Simulation summary

crystal & symmetry & case & theory & remark & result \\
\hline
surface step ScBr$_{3}$* + H* → ScBr$_{2}$* + HBr* on the Al/Sc-terminated Al$_{3}$Sc(111) surface at a preadsorbed H coverage of 10.3 nm⁻² & - & lateral cell area: 1.16 nm² & RPBE//rev-vdW-DF2 & the layer rearranges into a higher form than its reference, and a lower one may exist; the path's real top is probably higher; only an estimate, as no saddle converged & activation barrier from the separately adsorbed reactants 2.10 eV \\
(0001)-oriented LaF$_{3}$ surface & - & ligand transfer F* + BBr3 → Br* + BFBr2, which hands Br to a top La atom (originally bonded to 9 F), A = 1.33 nm² per surface cell & rev-vdW-DF2//r2SCAN+rVV10 & not checked against measurements & adsorption energy before reaction (negative if bound) -1.17 eV; reaction energy (from the separated reactants to the separated products) -0.79 eV; reaction energy (from the separated reactants to the adsorbed products, before desorption) -1.81 eV; desorption energy of the gaseous product 1.02 eV \\
NbN & P$\bar{6}$m2, hexagonal & vacancy-assisted Na migration, Nb sublattice, paired with V_Nb, rich limits at the elemental references or the onset of spontaneous vacancy formation, other compounds not considered & PBEsol on r2SCAN geometries & the same calculation in r2SCAN missed its lab check; a structure wasn't relaxed in its final electronic state; diffusion in real samples may be far faster & activation energy of diffusion with equilibrium vacancies (Nb-rich) 5.69 eV; activation energy of diffusion with equilibrium vacancies (N-rich) 3.03 eV \\
pristine AlN(10$\bar{1}$0) & - & surface N atom (bonded to 3 Al, and to Ge of the adsorbate; level with the adsorbate-free surface's top heavy atom) beside reacted GeH4 (split into GeH3 (on N) and H (on Al)), coverage = 1.08/nm2 & r2SCAN on r2SCAN+rVV10 geometries & other products may be lower & Bader charge of N (ground state) -2.11 e; Bader charge of N (with the core hole, counting its charge) -1.62 e \\
polar Pca2₁ ZrO$_{2}$ containing Ga on 6.25% of cation sites together with compensating O-site vacancies on 1.56% of O sites & - & +2% biaxial strain relative to the polar phase's (001) plane, lowest-energy orientation for this phase, one Zr$_{30}$Ga$_{2}$O$_{63}$ SQS cell & r²SCAN & not checked against measurements & energy relative to the polar Pca21 film -10.8 meV per formula unit \\
Si$_{3}$H$_{8}$* ⟶ SiH$_{3}$SiH$_{2}$* + SiH$_{3}$* on Ni/Si-terminated NiSi(111) with a PF$_{3}$ areal density of 2.6 per nm² & - & lateral cell area: 1.16 nm² & rev-vdW-DF2 & the layer rearranges into a higher form than its reference, and a lower one may exist; a lower path, on which other bonds change too, may exist & Si-Si distance in the transition state (breaking bond) 2.73 Å; magnitude of the transition state's imaginary frequency (rigid slab) 61 cm-1; net Bader charge on the adsorbate in the transition state 0.01 e; zero-point correction to the forward barrier -0.09 eV \\
decomposition of surface Rh(acac)(CO)$_{2}$ to Rh(acac)(CO)* and adsorbed CO on Rh(100) & - & acac: acetylacetonate & optB88-vdW//rev-vdW-DF2 & the same calculation in rev-vdW-DF2 missed its lab check & activation barrier from the adsorbed reactant 0.22 eV; energy of the transition state relative to the gas-phase reactant -3.78 eV \\
amorphous In-Ga-Zn oxide (In:Ga:Zn = 2:3:1) & - & O atom (of those within 4 Å) whose 1s level changes most at an O vacancy (charge 0) & r2SCAN with a full core hole & such values missed their lab check; a learned potential made the glass; some sites may ionize in a larger cell; some sites include a lasting rearrangement of the glass & shift of the onset of the O K-edge absorption (relative to the same atom without the defect, mean over 32 sites) -0.24 eV; shift of the onset of the O K-edge absorption (relative to the same atom without the defect, lowest of 32 sites) -1.16 eV; shift of the onset of the O K-edge absorption (relative to the same atom without the defect, highest of 32 sites) 0.52 eV; scatter (1σ) of the shift of the onset of the O K-edge absorption (over 32 sites) 0.41 eV; shift of the onset of the O K-edge absorption (relative to the same atom without the defect, mean over the 6 sites where it's bonded to 2 In and 1 Ga) -0.39 eV; shift of the onset of the O K-edge absorption (relative to the same atom without the defect, mean over the 3 sites where it's bonded to 2 In, 1 Ga and 1 Zn) 0.21 eV \\